First-principles data

[binary-encounter-Bethe (BEB) theory on Hartree-Fock orbitals with an ωB97M-V threshold] gaseous MgCl(NEtMe), name: chloro(ethylmethylamido)magnesium (remark: not checked against measurements): 8 eV total electron ionisation (EI) cross-section = 0.0576 Å², 10 eV total electron ionisation (EI) cross-section = 0.502 Å², 12 eV total electron ionisation (EI) cross-section = 0.971 Å², 15 eV total electron ionisation (EI) cross-section = 2.72 Å², 20 eV total electron ionisation (EI) cross-section = 6.35 Å², 30 eV total electron ionisation (EI) cross-section = 11.4 Å²
[binary-encounter-Bethe (BEB) theory on G0W0 levels//ωB97X-D3(BJ)] gaseous ZrCpF2, name: (cyclopentadienyl)difluorozirconium (remark: not checked against measurements): 8 eV total electron ionisation (EI) cross-section = 0.195 Å², 10 eV total electron ionisation (EI) cross-section = 0.603 Å², 12 eV total electron ionisation (EI) cross-section = 1.44 Å², 15 eV total electron ionisation (EI) cross-section = 2.90 Å², 20 eV total electron ionisation (EI) cross-section = 6.51 Å², 30 eV total electron ionisation (EI) cross-section = 11.9 Å²
[binary-encounter-Bethe (BEB) theory on G0W0 levels//ωB97X-D3(BJ)] gaseous Ge(SiH3)3, name: tris(silyl)germanium (remark: not checked against measurements): 8 eV total electron ionisation (EI) cross-section = 0.0349 Å², 10 eV total electron ionisation (EI) cross-section = 0.452 Å², 12 eV total electron ionisation (EI) cross-section = 1.58 Å², 15 eV total electron ionisation (EI) cross-section = 4.55 Å², 20 eV total electron ionisation (EI) cross-section = 9.52 Å², 30 eV total electron ionisation (EI) cross-section = 15.5 Å²
[binary-encounter-Bethe (BEB) theory on G0W0 levels//ωB97X-D3(BJ)] gaseous As(SH)2, name: bis(sulfanyl)arsenic (remark: not checked against measurements): 8 eV total electron ionisation (EI) cross-section = 0.0514 Å², 10 eV total electron ionisation (EI) cross-section = 0.436 Å², 12 eV total electron ionisation (EI) cross-section = 1.47 Å², 15 eV total electron ionisation (EI) cross-section = 3.60 Å², 20 eV total electron ionisation (EI) cross-section = 6.84 Å², 30 eV total electron ionisation (EI) cross-section = 10.7 Å²